an extra Ca atom in amorphous SiOₓ with x = 1.5, charge 0, mean over cells' lowest sites by r2SCAN meta-GGA (remark: this method missed its lab check; the glass is a bond-switching model; charge or spin leaves the guest in some cells) => d_min(Ca–X), X = any neighbouring atom 2.20 Å
Al (aluminum) [Fm-3m], Ca_Al at the unstable stacking fault along the 1/6[11-2] slip path on (111) by r2SCAN meta-GGA => nearest-neighbor distance of Ca on the site nearest the fault plane 2.895 Å, Ca nearest-neighbour distance far from the fault plane 2.921 Å, relaxation volume far from the fault 17.1 Å^3
an extra Ca atom in hydrogenated amorphous carbon (a-C:H) with 36% H, charge +2, mean over cells' lowest sites by r2SCAN meta-GGA (remark: this method missed its lab check; the glass is a bond-switching model) => d_min(Ca–X), X = any neighbouring atom 2.14 Å